Sc2(SeO3)3 (P63/m), C on O's site, site 12i at 0.17 0.75 0.58 by r2SCAN with HSE06 band edges (remark: further charges may be stable) -> trap level E$_t$ − E$_v$ (4+/2+) 1.33 eV, trap depth E$_c$ − E$_t$ (4+/2+) 4.38 eV
CdIn$_4$P$_4$S (R3m) by r2SCAN+rVV10 and r2SCAN -> polaron-renormalised hole mass 0.75 m0
Sr$_3$PaTi$_2$O$_9$ (P-3m1) by hybrid DFT (HSE06) -> largest unsigned sphere-projected magnetic moment among titanium sites 0.48 μB
TiCr$_2$Mn (F-43m) by DFT (r2SCAN) -> magnon bandwidth 1010 meV, spin stiffness D 5210 meV Å², exchange stiffness A 33 pJ/m
BaSrAuGe3 (Fmmm), 197Au Mössbauer spectrum by DFT (r2SCAN) -> QS(Au) 3.25 mm/s, zz component of the Au electric-field-gradient tensor in its principal axis system 30.5 ×10²¹ V/m², Au-site field-gradient asymmetry parameter 0.16
yavapaiite-type BaGe(PO$_4$)$_2$ (C2/m), $\mathrm{Ba_{i}}$ defect, at the allowed chemical potentials that minimize its formation energy by r2SCAN with HSE06 band edges (remark: further charges may be stable) -> defect formation energy ΔH$_D$,q (q = +2, E$_F$ = E$_V$) -2.94 eV, defect formation energy ΔH$_D$,q (q = +1, E$_F$ = E$_V$) 1.79 eV, defect formation energy ΔH$_D$,q (q = 0, E$_F$ = E$_V$) 5.28 eV
La3FeGa5 (P-62m) by DFT (r2SCAN) -> mean net atomic charge of La from Bader analysis 1.30 e, mean net atomic charge of Fe from Bader analysis -0.33 e, mean net atomic charge of Ga from Bader analysis -0.72 e
Zn$_4$InAs$_3$ (R-3m), p-type conduction by r2SCAN + SOC (remark: The undoped crystal's own electrons and holes change the coefficient by 10 μV/K or more up to 10²¹ per cm³ at 300 K, up to 10²¹ at 600 K and up to 10²¹ at 900 K, and the second set's often at heavier doping and lower temperature too. Those values, of which some even have their sign reversed, hang on the overlap, and on giving electrons and holes the same relaxation time. r2SCAN can close a real gap. HSE06 gives these bands no gap) -> Seebeck coefficient S at T = 600 K and doping concentration 1e+21 cm⁻³ 1 uV/K
Na3Np2SbTe6 (C2/m) by r2SCAN+rVV10 shifted to the HSE06 gap -> 589 nm absorption coefficient due to k-conserving transitions 9.3 per μm
Ba$_2$AuAl$_2$ (C2/c) by DFT (r2SCAN) -> Au NQCC (absolute value) 283 MHz, highest pure quadrupole resonance frequency of gold 159 MHz
Pd$_5$Zn (Cmmm) by r2SCAN + SOC -> MAE/V 0.085 MJ/m³, E$_{MAE}$ 0.0093 meV per magnetic atom
Zr$_2$PtAl$_3$ (R-3m) by DFT (r2SCAN) -> magnitude of m$_s$(Zr) with SOC 0.32 μB
ZrIrCu (Cmcm) by DFT (r2SCAN) -> zz component of the Ir electric-field-gradient tensor in its principal axis system -9.73 ×10²¹ V/m², Ir-site field-gradient asymmetry parameter 0.08, Ir NQCC (absolute value) 192 MHz, highest pure quadrupole resonance frequency of iridium 96.1 MHz
In$_2$TeS$_5$ (P1) by r2SCAN+rVV10 and r2SCAN -> m*$_{pol}$ (electron) 1.6 m0
Sr$_3$MgOs$_2$O$_9$ (P-3m1) by r2SCAN + SOC -> μ$_{orb}$ of Os (spins ∥ c) -0.077 μB, m$_{orb}$(Os) for M ∥ a -0.074 μB
LiHg$_3$ (P6$_3$/mmc) by DFT (r2SCAN) -> width of the energy range where the principal components of Re ε differ in sign 0.00 eV